Simulation summary

Task: estimate the mTASK result for Cu2Ag2Co [I4/mmm, tetragonal].
Answer: DOS near E_F (about ±0.2 eV) 0.373 states/eV per atom, degree of spin polarisation around E_F -33.79 % and largest on-site spin moment 2.013 μ_B

Q: What does DFT (r2SCAN) give for Ga2ZnCuSc4 [R-3m, rhombohedral]?
A: The unit cell dimension a is 4.691 Å, the lattice parameter c is 22.99 Å, the ρ is 5.096 g/cm^3 and the average nearest-neighbour interatomic distance is 2.847 Å.